Calculated properties

Crystal, Case, Method, Remark, Result
4H-silicon carbide, "point defect Ag_i, 4H polytype, charge 0, spin 1/2, about Cs symmetry, nucleus: Ag with 5 C at 2.00 to 2.44 Å and 5 Si at 2.15 to 2.46 Å, part of the defect, 2.15 Å from the atom with the most spin", r²SCAN on HSE06 geometries, this charge is never the stable one, Voronoi spin population of the atom 0.015 electrons
m-hafnia, "W_Hf-La_Hf pair, charge -2, spin 3/2, about C1 symmetry, nucleus: Hf with 7 O at 2.06 to 2.19 Å, 3.2 Å from the atom with the most spin", HSE06, -, Voronoi spin population of the atom 0.006 electrons; atomic s spin population ρs (PAW sphere) 0.001 electrons; d-orbital spin population in the atom's PAW sphere 0.004 electrons